When an O atom (bonded to 3 In and 1 Ga; 2.79 Å from the defect) at an O vacancy with one H 3.4 Å away (charge -1; as H on metal; the missing O was bonded to 2 In, 1 Ga and 1 Zn; the metals nearest to the vacant site are In at 1.5 Å, In at 1.8 Å, In at 2.6 Å, In at 2.8 Å and Ga at 3.4 Å) in amorphous phase of In-Ga-Zn-O with 2:3:1 cation stoichiometry is calculated with DFT (r2SCAN) (remark: such values missed their lab check; a learned potential made the glass; metals trap two of the electrons, and in HSE06 such forms are almost never as stable as charge +1), the ¹⁷O quadrupolar coupling constant C_Q is -3.52 MHz and the electric field gradient asymmetry parameter is 0.70.
When an N atom (bonded to 2 C and Ta; one of 3 alike) of intact adsorbed Ta(NMe2)5 on bare α-Al2O3(0001) (coverage 0.73 per nm²) is calculated with PBEsol ΔSCF on r2SCAN+rVV10 geometries (remark: not checked against measurements; partly dissociated, with a bond stretched by over 18%; at best metastable, as a reacted form is lower), the ΔBE(N 1s) referenced to N with 2 C neighbors and one Ta neighbor in gaseous Ta(NMe2)5, 5-atom average is 0.82 eV.
When Ar bound to the Si vacancy in orthorhombic TiSi (titanium monosilicide) [Pnma] (Ar next to 5 Ti and 2 Si) is calculated with DFT (r2SCAN) (remark: rough, from a coarse k-mesh), the Ω_rel is 10.6 Å3.
We ran HSE06 ΔSCF on r2SCAN+rVV10 geometries on a surface Zr atom (bonded to 6 O; 1.3 Å below the adsorbate-free surface's top heavy atom) beside intact adsorbed AlMe2Cl on hydroxylated (-111) surface of monoclinic ZrO2 with 4.5 bridging OH groups per nm² (coverage 0.75 per nm²) (remark: its lab check passed, but had no case like this; partly dissociated, with a bond stretched by over 18%; its calibration, in a metal, may not carry over; a bond of the surface opens; less sure for a transition metal in a compound) and found that its Zr 3d5/2 core-level binding energy (CLBE, from the surface's pre-adsorption vacuum level, aligned to one measured peak) is 186.61 eV.
We ran HISS on Sc(Hf)-V(O) in HfZrO4 (hafnium zirconate) [Pc] (on the O site with 2 Hf + 1 Zr neighbours at a mean 2.11 Å, net spin 0 μB at charge +1 and 1 μB at charge 0) (remark: the host also self-traps holes; such values missed their lab check) and found that its vertical photoluminescence energy for hole capture at charge 0 is 3.50 eV and its vertical valence-band-to-defect transition energy, initial charge +1 is 5.90 eV.
When the elementary step SiH(CH3)3* → SiH(CH3)2* + CH3* on Ir(111) at an Si precoverage of 7.8 nm⁻² (1.03 nm² cell) is calculated with harmonic transition-state theory on optB88-vdW//rev-vdW-DF2 (remark: the same calculation in rev-vdW-DF2 missed its lab check on clean surfaces' barriers; may be too fast, as any rise to the separated fragments isn't counted), the base-10 logarithm of the forward reaction rate constant in s⁻¹ at 200 °C is -1.8, the base-10 logarithm of the forward reaction rate constant in s⁻¹ at 300 °C is 0.6, the base-10 logarithm of the forward reaction rate constant in s⁻¹ at 400 °C is 2.3 and the log10 of the reactive sticking coefficient at 300 °C is -10.6.
When the gas-phase reaction Ta(CH3)Cl2I2 + HI → TaCl2I3 + CH4 is calculated with transition-state theory with Eckart tunneling on PW6B95-D3(BJ)//ωB97X-D3(BJ) (remark: the same calculation in ωB97M-V missed its lab check on rates), the log₁₀ of the second-order rate constant (cm³ molecule⁻¹ s⁻¹) in the infinite-pressure limit at 100 °C is -18.7, the log₁₀ of the second-order rate constant (cm³ molecule⁻¹ s⁻¹) in the infinite-pressure limit at 200 °C is -17.9, the log₁₀ of the second-order rate constant (cm³ molecule⁻¹ s⁻¹) in the infinite-pressure limit at 300 °C is -17.3 and the log₁₀ of the second-order rate constant (cm³ molecule⁻¹ s⁻¹) in the infinite-pressure limit at 400 °C is -16.8.
We ran ωB97X-D3(BJ) on the silyl-transfer reaction ScBr3 + SiHCl3 → Sc(SiCl3)Br2 + HBr in the gas phase and found that its distance between the newly bonded H and Br atoms in the second product is 1.42 Å and its H–Br Mayer bond order in the second product (new bond) is 0.99.
We ran r2SCAN molecular dynamics on the recoil ejection of AlF from the surface of clean Al(100) surface after addition of 3.1 F/nm² (kick along the outward normal to the group AlF as a whole with ligands that it shared with its neighbours, which has 7 Al-Al and 1 F-Al bonds to the surface and whose Al lies 3.82 Å below the highest atom, 1.27 nm² cell at 0 K, one trajectory after a recoil of 5.907 eV, the departing fragment being the kicked atoms with any ligands that hung on them, less any that have broken away) and found that its Δz of the departing fragment at 10.33 fs is 0.50 Å, its Δz of the departing fragment at 21.96 fs is 1.01 Å, its Δz of the departing fragment at 37.23 fs is 1.57 Å, its Δz of the departing fragment at 53.97 fs is 2.06 Å, its Δz of the departing fragment at 76.66 fs is 2.54 Å and its Δz of the departing fragment at 115.89 fs is 3.03 Å.
When iron impurity at the CSL Σ5 (310)[001] symmetric tilt boundary in fcc copper (substituting for Cu 2.1 Å from the boundary plane, one solute atom per 0.81 nm²) is calculated with DFT (r2SCAN) (remark: this method missed its lab check), the dopant or impurity segregation energy, bulk Cu substitutional site as zero (negative if trapped) is -0.07 eV.
We ran HSE06//r2SCAN+rVV10 on the removal of one surface atom as Si(g) on initially bare 4H-SiC(11-20) slab + 14.9 O nm⁻² (1.07 nm² cell) (remark: not checked against measurements; a lower structure may exist; a rebuilt layer, which a real surface needn't reach; an upper bound) and found that its energy cost of removal at the easiest site found, with any ligands abstracted from the surface is 7.08 eV.
We ran DFT (r2SCAN) on the Be(Ta) defect in hexagonal TaN (tantalum mononitride) [P-62m] (the lowest of the inequivalent sites) and found that its μ(Be) is 0 μ_B, its Ω_rel is -3.5 Å3 and its shortest Be-N interatomic distance is 1.76 Å.
When SiMe4 adsorbed on fluorinated bixbyite In2O3(111), with 3.4 bridging F per nm² (coverage 0.56 per nm², intact) is calculated with r2SCAN+rVV10, the adsorbate net charge from Bader analysis is 0.07 e and the adsorbate-induced shift of the vacuum level is -0.41 eV.
We ran ωB97X-D3(BJ) on the transition state of the gas-phase ligand exchange Co(acac)2 + AlH(CH3)2 → CoH(acac) + Al(acac)(CH3)2 (quartet path, step 2 of 2; acac: acetylacetonate) and found that its absolute value of the imaginary frequency is 75 cm^-1, its d(Co–Al) of the additional bond between the reactants is 2.83 Å, its Co-Al Mayer bond order (extra bond between the reactants) is 0.23, its overall charge on the first reactant's atoms by Hirshfeld (stockholder) partitioning is 0.14 e and its total spin population on the atoms of the first reactant is 2.90.
We ran DFT (r2SCAN) on an O atom (bonded to 4 In at 2.13 to 2.27 Å) in amorphous InGaO_x (In/Ga = 2/1) (defect-free, quenched sample 7) (remark: such values missed their lab check; a learned potential made the glass) and found that its ¹⁷O quadrupolar coupling constant C_Q is -1.57 MHz and its electric field gradient asymmetry parameter is 0.83.
When an O atom (bonded to 4 In; 3.70 Å from the defect) at interstitial H (charge +1; as a hydroxyl; nearest metals In at 2.6 Å, In at 2.7 Å, In at 2.7 Å, In at 3.0 Å and In at 3.1 Å) in amorphous phase of In-Ga-Zn-O with 4:1:1 cation stoichiometry is calculated with DFT (r2SCAN) (remark: such values missed their lab check; a learned potential made the glass), the ¹⁷O quadrupolar coupling constant C_Q is -3.46 MHz and the electric field gradient asymmetry parameter is 0.55.
We ran rev-vdW-DF2//r2SCAN+rVV10 on the reaction O-Si(OEt)3* + NH2 → O-Si(OEt)2(OCHMe)* + NH3 (hydrogen abstraction by a radical; following O-H* + Si(OEt)4 → O-Si(OEt)3* + EtOH; the grafted Si is bonded to one O of the surface) on α-cristobalite SiO2(101) with 4.9 single silanols per nm² (1.63 nm² cell) (remark: not checked against measurements; depends by tenths of an eV on whether the radical is hydrogen-bonded; depends on whether the radical takes a hydrogen bond) and found that its E_act (adsorbed reactants → TS) is 0.05 eV, its TS energy relative to isolated reactants is -0.12 eV, its reverse barrier height measured from the adsorbed product state is 0.69 eV and its overall Ea (max. rise from any state to a later state, incl. desorption) is 0.26 eV.
When the BH2⁻ + NiPr2 channel of dissociative attachment to BH2(NiPr2) in the gas phase is calculated with CCSD(T)//ωB97X-D3(BJ) (remark: not checked against measurements; a ground state's spin is unsure), the thermodynamic threshold energy at 0 K is 5.33 eV.
We ran r2SCAN+rVV10 on the etch step O2(g) → O (on 1 Mo and 1 S) + O (on 3 Mo) (O2 breaking its O-O bond) on monolayer MoS2 with one in 16 top-layer S atoms missing (1.40 nm² cell) (remark: charges from the smooth valence density) and found that its combined Bader charge at the saddle point of the atoms originally in the gas phase is -1.51 e and its net charge of the gas-derived atoms from Bader analysis of the adsorbed product state is -2.17 e.
We ran rev-vdW-DF2 on Ni(CH2CHCH2)Cp adsorbed on Al/Ni-terminated NiAl(110) precovered with 22.4 Ni per nm² (0.94 nm² cell) and found that its d_min(Ni_ads-Ni_surf) is 2.42 Å, its shortest C–Ni bond length between adsorbate and surface is 2.01 Å, its largest C-C bond length inside the adsorbate is 1.47 Å and its longest nickel-carbon bond length in the adsorbate is 2.10 Å.
We ran HSE06 on r2SCAN+rVV10 geometries on an isolated slab with 4 metal-atom layers built from bulk ferroelectric Pca21 HfO2 in the (110) orientation (polar axis c, bare) (remark: not checked against measurements; it may have no barrier to the lower form; only metastable) and found that its surface energy γ (mean of both faces) is 1.6 J m-2, its energy with respect to the bulk monoclinic (P21/c) phase is 974.1 meV per cation and its absolute vacuum-level difference between the two surfaces is 0.00 eV.
We ran harmonic transition-state theory on optB88-vdW//rev-vdW-DF2 on the reaction Ni(CH2CHCH2)(Cp)* → Ni(CH2CHCH)(Cp)* + H* on Ni/Si-terminated NiSi(111) precovered with 2.6 N(CH3)2 per nm² (1.16 nm² cell) (remark: the same calculation in rev-vdW-DF2 missed its lab check on clean surfaces' barriers; the layer rearranges into a higher form than its reference, and a lower one may exist; the barrier may be too low, as DFT didn't follow the whole path; any barrier to entering the layer is left out; may be too fast, as any rise to the separated fragments isn't counted) and found that its log10(reaction probability per collision from the gas) at 300 °C, site blocking by the layer ignored is -2.6.
When an O atom (neighbours Zn at 2.02 Å (which has 5 O), Zn at 2.06 Å (4 O), In at 2.38 Å (6 O), In at 2.41 Å (6 O), In at 2.42 Å (6 O)) in amorphous InZnO_x (In/Zn = 1/2) (defect-free, quenched sample 4) is calculated with DFT (r2SCAN) (remark: not checked against measurements; a learned potential made the glass), the O 1s BE shift (initial state only) vs. mean O BE of the defect-free film is 0.15 eV.
When CH3CH(CH3)OH* dissociation into CH3CH(CH3)O* + H* on the Rh(111) surface at an acac coverage of 1.9 nm⁻² (1.57 nm² cell, acac: acetylacetonate) is calculated with harmonic transition-state theory on rev-vdW-DF2 (remark: this method missed its lab check on clean surfaces' barriers; the barrier may be too high, as the path starts above the reactants' lowest state; any barrier to entering the layer is left out; may be too fast, as any rise to the separated fragments isn't counted), the log10(reaction probability per collision from the gas) at 300 °C, site blocking by the layer ignored is -3.2.
When the reaction HfCp2Cl2(g) + SiH4(g) → HfSi(s) + 2 CpH(g) + 2 HCl(g) is calculated with r2SCAN+rVV10//rev-vdW-DF2 (remark: this method missed its lab check, putting depositions too far uphill), the ΔEel for the reaction is 3.77 eV, the free energy of reaction, ΔGr, at 200 °C and a partial pressure of 1 bar for each gas is 2.36 eV, the free energy of reaction, ΔGr, at 300 °C and a partial pressure of 1 bar for each gas is 2.07 eV and the free energy of reaction, ΔGr, at 400 °C and a partial pressure of 1 bar for each gas is 1.78 eV.
We ran DFT (r2SCAN) on a self-supporting film (orientation (10-10), thickness 1.61 nm) of hexagonal TaSi2 (tantalum disilicide) [P6_222] (23 atomic layers, both faces Si-terminated and cut 0.66 Å above the next Si layer) (remark: not checked against measurements) and found that its excess energy with respect to bulk at 0 K with diamond-cubic silicon as the reference for surplus atoms is 0.231 eV per atom and its excess energy normalized by nominal surface area (T = 0 K, extra atoms referred to diamond-phase Si) is 2.06 J m-2.
We ran rev-vdW-DF2 on SiH4* → SiH3* + H* over Si-terminated Mo3Si(110) in the presence of 3.7 N(CH3)2 per nm² (1.35 nm² cell) (remark: the layer rearranges into a higher form than its reference, and a lower one may exist; the search may have missed a lower arrangement of the layer) and found that its Si-H bond length in the transition state (breaking bond) is 2.35 Å, its absolute value of the transition-state imaginary frequency, frozen slab is 531 cm^-1, its Q_ads^TS (Bader, net) is -0.55 e and its zero-point energy correction to the forward activation energy is -0.09 eV.
When an As dangling bond (backed by two Ga and one In) with added OH near the interface of Al2O3 on In0.5Ga0.5As(110) (1.0 Å into the In0.5Ga0.5As from interface 2, the lower (110) face of In0.5Ga0.5As against Al2O3) is calculated with hybrid DFT (HSE06) (remark: one site in one model; the site was built around H, so may be tight; a lower structure may be missing; the passivant also bonds to other atoms; not checked against measurements), the Eb (positive if bound) relative to an isolated OH radical at fixed charge 0 is 2.48 eV, the Eb (positive if bound) relative to an isolated OH radical at fixed charge -1 is 1.03 eV, the binding energy of OH (positive for bound) referenced to the free OH radical, EF at the valence-band maximum of In0.5Ga0.5As is 2.36 eV, the Eb relative to an isolated OH radical (positive if bound), EF at midgap of In0.5Ga0.5As is 2.10 eV and the ΔEb (positive if bound) relative to a free OH radical for EF = E_CBM(In0.5Ga0.5As) is 1.84 eV.
We ran HSE06 on r2SCAN geometries on a Zn atom (bonded to 5 O; 3.90 Å from the defect) at an O vacancy (charge 0; the missing O was bonded to 2 In and 2 Zn; nearest metals In at 1.6 Å, In at 1.9 Å, Zn at 2.3 Å, Zn at 2.7 Å and Zn at 2.9 Å) in amorphous In-Ga-Zn oxide (In:Ga:Zn = 5:1:6) (remark: such values missed their lab check; a learned potential made the glass; the sign means little, as η is near 1) and found that its electric quadrupole interaction constant C_Q(⁶⁷Zn) is -14.2 MHz.
When a substrate-free (0001) slab of 6 cation planes cut from hexagonal La2O3 (space group P-3m1) (indexed on a 3.9 × 3.9 × 6.1 Å cell, 2×2 cell, bare, doped with 1 Y for La per 53 Å² cell, dopants in the second cation layer) is calculated with one-shot HSE06 on r2SCAN+rVV10 orbitals and geometries (remark: the same calculation in r2SCAN+rVV10 missed its lab check), the dopant segregation energy E_seg referenced to the film's middle layers (negative when segregation is favoured) is -0.135 eV per Y.
When gaseous In2(C5H10N)2(Me)4 (C5H10N has SMILES [NH-]C1CCCC1) (from the crystal with space group P21, hypothetical packing copied from the Al analogue) is calculated with rev-vdW-DF2, the total dipole moment μ_tot is 0.05 D, the smallest harmonic vibrational wavenumber ν̃_min is 16 cm^-1, the mean In–C bond distance is 2.178 Å and the mean In–N bond distance is 2.257 Å.
We ran harmonic transition-state theory on RPBE//rev-vdW-DF2 on the formation of SiI3* and an adsorbed bromine atom from SiBrI3* on silicon-terminated C49-type TiSi2(021) (Miller indices for a < c < b) (remark: a lower path, on which other bonds change too, may exist; further bonds break past the saddle; the reactant is unbound in this method, so this means little) and found that its base-10 logarithm of the forward reaction rate constant in s⁻¹ at 200 °C is 6.5, its base-10 logarithm of the forward reaction rate constant in s⁻¹ at 300 °C is 7.6 and its base-10 logarithm of the forward reaction rate constant in s⁻¹ at 400 °C is 8.4.